formula & space group & system & method & remark & result \\
\hline
InAl2 & I4/mmm, tetragonal & - & rMS-RPBEl & doubtful & mean magnitude of the group velocity on the Fermi surface 11.62 10⁵ m/s \\
beta-TiIr & Pm-3m, cubic & - & r2SCAN+rVV10 & doubtful & mean magnitude of the group velocity on the Fermi surface 3.034 10⁵ m/s \\
SrLaYAg & P4mm & on the lattice of CaLaYAg & DFT-LDA & doubtful & mean magnitude of the group velocity on the Fermi surface 3.151 10⁵ m/s \\
indium bismuthide (InBi) & P4/nmm, tetragonal & +2.4% isotropic strain within the (001) plane & DFT-LDA & - & mean magnitude of the group velocity on the Fermi surface 6.731 10⁵ m/s; direction-averaged in-plane stress σ_ip (positive for tension) 1.266 GPa \\
ZnZr3 & Pmm2, orthorhombic & - & DFT (PBEsol) & - & mean magnitude of the group velocity on the Fermi surface 2.336 10⁵ m/s; polarization-averaged intraband plasma energy 3.368 eV; orientationally averaged ρλ figure of merit 13.45 10⁻¹⁶ Ω m² \\
NiAs-type titanium monosulfide & - & -1.6% isotropic strain within the (10-10) plane & hybrid DFT (HSE06) & - & mean magnitude of the group velocity on the Fermi surface 3.490 10⁵ m/s; energy relative to the unstrained structure 5.436 meV atom⁻¹; direction-averaged in-plane stress σ_ip (positive for tension) -4.429 GPa \\
barium monosilicide (BaSi) & Cmcm, orthorhombic & - & DFT (r2SCAN) & doubtful & mean magnitude of the group velocity on the Fermi surface 2.966 10⁵ m/s \\
L12 Ni3Ge & Pm-3m, cubic & -4.5% isotropic strain within the (111) plane & LDA+SOC & - & mean magnitude of the group velocity on the Fermi surface 1.636 10⁵ m/s \\
AuPd & I41/amd, tetragonal & - & DFT (r2SCAN) & doubtful & mean magnitude of the group velocity on the Fermi surface 3.647 10⁵ m/s \\
BaSrAg & I4mm & - & hybrid DFT (HSE06) & doubtful & mean magnitude of the group velocity on the Fermi surface 4.009 10⁵ m/s \\
SrMgAuGa & R3m & - & hybrid DFT (HSE06) & doubtful & mean magnitude of the group velocity on the Fermi surface 5.725 10⁵ m/s \\
In2PtAg & P4/mmm, tetragonal & - & DFT (PBEsol) & doubtful & mean magnitude of the group velocity on the Fermi surface 10.55 10⁵ m/s \\
L12 Pt3Ag & - & - & optB86b-vdW & - & mean magnitude of the group velocity on the Fermi surface 4.191 10⁵ m/s \\
BaSrPt & I4mm, tetragonal & - & DFT-LDA & doubtful & mean magnitude of the group velocity on the Fermi surface 2.956 10⁵ m/s \\
Rh3Zn & P4/mmm & - & DFT-LDA & doubtful & mean magnitude of the group velocity on the Fermi surface 3.197 10⁵ m/s \\
Rh2CuV & Fm-3m & - & vdW-DF-cx & - & mean magnitude of the group velocity on the Fermi surface 2.652 10⁵ m/s \\
BaAgC2 & P4/mmm & - & HSE12s+SOC & doubtful & mean magnitude of the group velocity on the Fermi surface 2.613 10⁵ m/s \\
WMoPt2 & P4/mmm & on the lattice of WMoRh2 & DFT-LDA & doubtful & mean magnitude of the group velocity on the Fermi surface 3.806 10⁵ m/s \\
MoCu3 & Pmmm, orthorhombic & - & DFT-LDA & - & mean magnitude of the group velocity on the Fermi surface 3.729 10⁵ m/s \\
SrLa & P-3m1, trigonal & - & WC & doubtful & mean magnitude of the group velocity on the Fermi surface 1.855 10⁵ m/s \\
AuCuAg & P3m1, trigonal & - & r2SCAN-L & doubtful & mean magnitude of the group velocity on the Fermi surface 10.72 10⁵ m/s \\
MgY2Rh & P4/mmm, tetragonal & - & optB88-vdW & doubtful & mean magnitude of the group velocity on the Fermi surface 3.551 10⁵ m/s \\
VAgGa2 & P4/mmm, tetragonal & - & WC & doubtful & mean magnitude of the group velocity on the Fermi surface 3.931 10⁵ m/s \\
Ru2ZrN & Cmmm, orthorhombic & - & DFT-LDA & doubtful & mean magnitude of the group velocity on the Fermi surface 3.514 10⁵ m/s \\
Hf3Ag & P4/mmm & - & HSE12s & doubtful & mean magnitude of the group velocity on the Fermi surface 2.939 10⁵ m/s \\
ZrTiAu & I4mm & - & DFT-LDA & - & mean magnitude of the group velocity on the Fermi surface 3.285 10⁵ m/s \\
alpha-Ta2C & P-3m1 & -0.8% biaxial strain in the (11-20) plane & DFT (r2SCAN) & doubtful & mean magnitude of the group velocity on the Fermi surface 4.623 10⁵ m/s \\
Mg2PtZn & P4/mmm & - & TM & doubtful & mean magnitude of the group velocity on the Fermi surface 10.35 10⁵ m/s \\
Sr2Cu & Fm-3m, cubic & cell parameters taken from Sr2Rh & DFT (r2SCAN) & - & mean magnitude of the group velocity on the Fermi surface 3.830 10⁵ m/s; polarization-averaged intraband plasma energy 3.810 eV; orientationally averaged ρλ figure of merit 14.63 10⁻¹⁶ Ω m² \\
zirconium monosulfide (ZrS) & P4/nmm, tetragonal & - & HSE03 & doubtful & mean magnitude of the group velocity on the Fermi surface 4.866 10⁵ m/s \\
WC & Fm-3m & - & optB88-vdW & doubtful & mean magnitude of the group velocity on the Fermi surface 7.010 10⁵ m/s \\
ZnRh2In & Fm-3m & on the lattice of LiRh2In & DFT (PBEsol) & doubtful & mean magnitude of the group velocity on the Fermi surface 6.822 10⁵ m/s \\